Crystal & Symmetry & System & Functional & Remark & Result & observed \\
\hline
SiGe & P$\bar{6}$m2 & -1.5% biaxial strain in the (10-10) plane, other dimensions held & HSE06@PBE & - & calculated bandgap energy 0.73 eV & Si0.5Ge0.5 (alloy, amorphous): optical gap 1.43 eV (film, hydrogenated a-Si,Ge:H, about 50 at.% Ge, magnetron sputtered, Tauc plot) \\
enargite Cu$_{3}$AsS$_{4}$ & - & +0.5% biaxial strain in the (001) plane & PET-OMat-S (machine-learned potential) & - & ΔE vs. the undeformed cell 0.450 meV atom⁻¹; half-trace of the in-plane stress tensor (compression negative) 0.775 GPa & - \\
L10 NiCu & P4/mmm & -0.8% biaxial strain in the (001) plane & PBEsol & without LO-TO splitting & highest-frequency Γ mode without LO–TO splitting 290 cm^-1 & - \\
Hf$_{5}$Se$_{6}$Te$_{4}$ & P3m1 & - & PBE & - & calculated bandgap energy 0.00 eV & - \\